Compound & Symmetry & Theory & Result \\
\hline
rhombohedral V3CrTe6 & R-3, #148 & revPBE & average DOS within approximately ±0.4 eV of the Fermi level 0.700 states/eV per atom; DOS spin polarization near EF 79.30 %; maximum atom-resolved spin moment 2.918 μB \\
orthorhombic TiPdSi2 & Pmn2_1, #31 & PBEsol & average DOS within approximately ±0.4 eV of the Fermi level 0.453 states/eV per atom \\